formula  symmetry  system  method  remark  γ_surf [J/m²]
ScAlB2O6  R-3, no. 148  (10-14) surface  DFT (r2SCAN)  -  0.98
SnZn2SiSb4  I-4, no. 82  (114) surface  DFT (r2SCAN)  -  0.60
GaCs3O3  P21/c, no. 14  (10-1) surface  DFT (r2SCAN)  -  0.32
AgCuLi4Sb2  P-4m2, no. 115  (201) surface  r²SCAN+rVV10  may be polar  0.71
RuReSc2  Fm-3m, no. 225  (311) surface  DFT (r2SCAN)  -  1.23
Hf4Rb4Ge3O16  Pba2, no. 32  (110) surface  DFT (r2SCAN)  -  0.70
AlScBr6  R3, no. 146  (10-17) surface  r²SCAN+rVV10  -  0.21
VCu3O4  Pmn21, no. 31  (010) surface  DFT (r2SCAN)  -  0.32
Cs2MgGeTe4  C2/c  (11-2) surface  r²SCAN+rVV10  -  0.25
Sn5P12S5  P21, no. 4  (101) surface  r²SCAN+rVV10  -  0.50
Li2In3Sn3  I-4m2  (101) surface  DFT (r2SCAN)  -  0.59
In2Ag2TeSe3  C2, no. 5  (110) surface  r²SCAN+rVV10  -  0.44
Nb19Ge5  Pmmm, no. 47  (111) surface  DFT (r2SCAN)  -  2.30
Ta4CN  C2/m, no. 12  (111) surface  DFT (r2SCAN)  -  2.30
TcVTe  F-43m, no. 216  (331) surface  r²SCAN+rVV10  may be polar  1.54
LaYSn2O7  Imma  (213) surface  DFT (r2SCAN)  -  1.49